First-principles data

1. Cu3PS4 (P-43m): hybrid DFT (HSE06) νH 0.318, longitudinal sound speed in the polycrystalline material 5.368 km/s, polycrystalline transverse sound velocity 2.773 km/s, elastic-constant Debye temperature TD 355.3 K
2. Rh6Al2B (Fm-3m): DFT-PBEsol νH 0.305, longitudinal sound speed in the polycrystalline material 6.312 km/s, polycrystalline transverse sound velocity 3.345 km/s, elastic-constant Debye temperature TD 472.7 K
3. CdVAlO4 (Imma): DFT-PBEsol νH 0.361, longitudinal sound speed in the polycrystalline material 6.788 km/s, polycrystalline transverse sound velocity 3.162 km/s, elastic-constant Debye temperature TD 477.2 K
4. LiZrPdAl (F-43m): DFT-PBEsol νH 0.259, longitudinal sound speed in the polycrystalline material 5.932 km/s, polycrystalline transverse sound velocity 3.382 km/s, elastic-constant Debye temperature TD 447.7 K
5. Cd4LaY (F-43m): hybrid DFT (HSE06) νH 0.279, longitudinal sound speed in the polycrystalline material 3.590 km/s, polycrystalline transverse sound velocity 1.988 km/s, elastic-constant Debye temperature TD 224.4 K
6. Ba2YAuO6 (Fm-3m): optPBE-vdW νH 0.260, longitudinal sound speed in the polycrystalline material 5.590 km/s, polycrystalline transverse sound velocity 3.186 km/s, elastic-constant Debye temperature TD 425.6 K
7. BaLa3Pd (Pm-3m): DFT-PBEsol νH 0.413, longitudinal sound speed in the polycrystalline material 2.750 km/s, polycrystalline transverse sound velocity 1.057 km/s, elastic-constant Debye temperature TD 105.4 K
8. Ca3SbBr3 (Pm-3m): DFT-PBEsol νH 0.240, longitudinal sound speed in the polycrystalline material 4.089 km/s, polycrystalline transverse sound velocity 2.393 km/s, elastic-constant Debye temperature TD 250.6 K
9. SrInF6 (Fm-3m): hybrid DFT (HSE06) νH 0.343
10. LiZrCu4 (F-43m): hybrid DFT (HSE06) νH 0.291, longitudinal sound speed in the polycrystalline material 5.020 km/s, polycrystalline transverse sound velocity 2.724 km/s, elastic-constant Debye temperature TD 373.9 K
11. LiAlGe (F-43m): DFT (LDA) νH 0.169, longitudinal sound speed in the polycrystalline material 6.312 km/s, polycrystalline transverse sound velocity 3.983 km/s, elastic-constant Debye temperature TD 505.3 K
12. HfRuCoAl (F-43m): DFT (r2SCAN) νH 0.256, longitudinal sound speed in the polycrystalline material 5.851 km/s, polycrystalline transverse sound velocity 3.352 km/s, elastic-constant Debye temperature TD 457.6 K
13. SrLaFe2O6 (Fm-3m): DFT-PBEsol νH 0.268, longitudinal sound speed in the polycrystalline material 6.927 km/s, polycrystalline transverse sound velocity 3.901 km/s, elastic-constant Debye temperature TD 582.2 K
14. Ni2CuAl (Pmmm): DFT-PBEsol νH 0.322, longitudinal sound speed in the polycrystalline material 6.106 km/s, polycrystalline transverse sound velocity 3.131 km/s, elastic-constant Debye temperature TD 466.5 K
15. ordered PtCd0.5Zn0.5 (Pmmm): DFT-PBEsol νH 0.361, longitudinal sound speed in the polycrystalline material 4.081 km/s, polycrystalline transverse sound velocity 1.905 km/s, elastic-constant Debye temperature TD 257.0 K
16. LaY2Cd (Pmm2): DFT (r2SCAN) νH 0.293, longitudinal sound speed in the polycrystalline material 3.350 km/s, polycrystalline transverse sound velocity 1.811 km/s, elastic-constant Debye temperature TD 192.3 K